Simulation summary

* Hf5Al4 (P63/mcm): DFT-PBEsol bulk modulus 116 GPa
* Nb3Ni2 (P63/mmc): DFT-HSE06 bulk modulus 180 GPa